Q: What does r2SCAN+rVV10 give for L12 CrPd3 (Pm-3m) (uniaxial [001] strain of -1.5%, laterally clamped)?
A: The density of states within about 0.4 eV of the Fermi energy is 1.075 states/eV per atom, the maximum atom-resolved spin moment is 3.502 Bohr magnetons, the E_strained − E_unstrained is 2.287 meV atom⁻¹ and the stress along the uniaxial loading direction (positive for tension) is -3.558 GPa.